Calculated properties

a-InGaZnO4 at a low density of 5.24 g/cm³, O atom (neighbours Ga at 1.91 Å (which has 4 O), Zn at 1.97 Å (4 O), Zn at 2.04 Å (4 O), In at 2.32 Å (4 O); 3.29 Å from the defect) at an O vacancy holding one H (charge 0; as H on metal; the missing O was bonded to 1 In, 1 Ga and 1 Zn; nearest metals Zn at 2.1 Å, Ga at 2.2 Å, In at 2.3 Å, Zn at 2.8 Å and In at 3.0 Å) by LAK on r2SCAN geometries (remark: a learned potential made the glass; this form is never the stable one in HSE06) → s-like net spin within the atom's PAW radius 0.012 electrons, p-orbital spin population in the atom's PAW sphere 0.065 electrons